First-principles data

compound	space group	method	remark	formation energy [eV/atom]
Mn2Sn4O9F2	C2/m	PBE+U	-	-2.04
ZrWN2	P-6m2	PBEsol	-	-1.04
InGaAlSb3	Imm2	PBE+D3	doubtful: it includes the strain energy of another functional's geometry	-0.13
Ce2CdSnO6	R3	PBEsol	-	-2.37
SnWSe4	P-3m1	rev-vdW-DF2	-	-0.21
Pt3PdGeSi3	Pm	optB88-vdW	doubtful: it includes the strain energy of another functional's geometry	-0.52
Ta3VO10	Amm2	PBEsol	-	-2.67
SrNiIn4	Cmcm	PBE	-	-0.31